Computed values

According to DFT (PBE), beta-Zn2P2O7 in C2/m has a computed band gap of 3.61 eV. At the HSE06@PBE level, the (110) surface of CaSO4 in F-43m (6.0 Å film) shows a computed band gap of 6.88 eV. According to HSE06@PBE, AlI3O9 in P6_3 has a computed band gap of 4.92 eV. According to DFT (PBE), Cd3HgSe4 in Pm (remark: doubtful: the gap is so narrow that the bands may be crossed or inverted) has a computed band gap of 0.14 eV.